With DFT-HSE06, we obtain for a single oxygen vacancy near the interface between (100)-oriented orthorhombic Hf₀.₅Zr₀.₅O₂ and the amorphous SiO₂ beneath it (distance from interface 1 into o-Hf₀.₅Zr₀.₅O₂: 1.8 Å, site bonded to 2 hafnium and 1 zirconium atoms) (remark: one site in one model; a metastable level; this method missed its lab check; includes rebonding) a vertical level above valence band of orthorhombic Hf0.5Zr0.5O2 (charge +1 to 0) of 5.51 eV, an ionic relaxation energy in charge state 0 after a vertical transition from charge state +1 of 1.52 eV, a vertical level above valence band of orthorhombic Hf0.5Zr0.5O2 (charge 0 to +1) of 2.94 eV, an ionic relaxation energy in charge state +1 after a vertical transition from charge state 0 of 1.05 eV and a ΔQ (+1/0) of 14.0 amu^½ Å.